interstitial hydrogen in low-density amorphous InGaZnO₄ (4.75 g/cm³), site average
functional: DD-PBE0
remark: a learned potential made the glass; not checked against measurements; some of its traps are shallow in r2SCAN, and may ionise in a larger cell
(+1/-1) charge transition level below the CBM: 0.26 eV
position of the +1/-1 charge-state transition below the conduction band bottom, once each charge state has taken any downhill hop: 0.27 eV